DFT results

formula & space group & case & functional & result \\
\hline
Cd₂MgSeTe₂ & Cm & pressurized to 4 GPa & DFT (r2SCAN) & distance from Mg to its farthest first-shell neighbor 2.719 angstrom; ΔV/V0 -7.521 % \\
V₂Mg₃O₈ & Cmce & uniaxial strain ε = +1.2% along [001] & DFT (r2SCAN) & distance from Mg to its farthest first-shell neighbor 2.136 angstrom \\
Mg6Ga3Si2Ge & C2 & -1.6% biaxial strain in the (001) plane & DFT (r2SCAN) & distance from Mg to its farthest first-shell neighbor 2.928 angstrom; out-of-plane strain normal to (001) 1.046 % \\
β-V₂Mg₂O₇ & - & uniaxial strain ε = +1.6% along [100] & DFT (r2SCAN) & distance from Mg to its farthest first-shell neighbor 2.308 angstrom; mean ε_trans -0.601 % \\
Mg₆Ni₃RhCo₂ & Immm & - & DFT (r2SCAN) & distance from Mg to its farthest first-shell neighbor 2.632 angstrom \\
ordered Mg₀.₇₅Zn₀.₂₅O & Pmmm & uniaxial strain ε = -3% along [010] & DFT (r2SCAN) & distance from Mg to its farthest first-shell neighbor 2.132 angstrom; mean ε_trans 0.894 % \\
MgGa2Se2Te2 & C2 & +1% biaxial strain in the (100) plane & DFT (r2SCAN) & distance from Mg to its farthest first-shell neighbor 2.812 angstrom; out-of-plane strain normal to (100) -0.979 % \\
TiHfMg₂N₄ & P2/m & uniaxial strain ε = +1% along [001] & hybrid DFT (HSE06) & distance from Mg to its farthest first-shell neighbor 2.283 angstrom; mean ε_trans -0.170 % \\